* tantalum niobium oxide TaNbO5 (Pmc21): DFT (PBEsol) mean electron mass 0.71 electron masses
* IrO3 (R-3c), (11-20) surface, 4.8 Å film: DFT (r2SCAN) mean distance to the nearest neighbour 1.808 Å, distance between the film's outermost nuclei 5.122 Å, shortest distance between two atoms 1.712 Å
* Li2Ba2SbBi (11-20) (P-6m2), 7.4 Å thick: DFT (r2SCAN) surface energy 0.7 J/m²
* cesium aluminum selenide CsAlSe2 (C2/c), (001)-oriented surface, 22.2 Å thick: MACE-MPA-0 (machine-learned potential) surface energy 0.4 J/m²
* SnCa2S3O (Pmc21): hybrid DFT (HSE06) density 3.619 g/cm³, mean distance to the nearest neighbour 2.457 Å, lattice constant a 3.709 Å, lattice constant b 6.587 Å, lattice constant c 11.68 Å, mean distance from O to its nearest neighbour 2.296 Å
* BeH2O2 (P212121), Au-on-Be substitution, 1 in every 8 substituted: mBJ net spin moment of the cell 1 μB, largest spin moment on one atom 0.540 μB
* titanium cobalt nickel germanide Ti2CoNiGe2 (Pmc21): PET-OMat-S (machine-learned potential) bulk modulus 155 GPa
* Y2CoInGa intermetallic (Cm): DFT (r2SCAN) theoretical band gap 0.0 eV
* RuInO4 (P2/c), (001) surface, 10.4 Å film: DFT (PBEsol) (remark: not the ground state; doubtful) work function 5.5 eV
* YIn6 (P4/nbm), (101) surface, 7.7 Å film: HISS density of states within about 0.2 eV of the Fermi level 0.404 states/eV per atom
* LaPt4Zn intermetallic (F-43m), neutral N at an interstitial site, 24 atoms per supercell, pure elements as reference: DFT (r2SCAN) defect formation energy 1.7 eV
* gold chromium telluride AuCrTe2 (R-3m), (10-10)-oriented surface, 3.4 Å thick: hybrid DFT (HSE06) theoretical band gap 0.0 eV
* Rh2Si (Pnma): DFT (r2SCAN) density of states within about 0.4 eV of the Fermi level 0.637 states/eV per atom
* MgNiIn5 (P4/mmm), neutral Ni vacancy, 28-atom cell, from the pure elements: hybrid DFT (HSE06) (remark: doubtful: it includes the strain energy of another functional's geometry) defect formation energy 0.5 eV
* Tl2TeCl2Br4 (C2/m), In substituting for Tl, 1 in 8: DFT (PBEsol) theoretical widest gap near the Fermi level 2.003 eV, theoretical gap between filled and empty levels 2.003 eV
* indium nickel oxide InNiO3 (R3c): PET-OMat-S (machine-learned potential) volume 11 Å³ per atom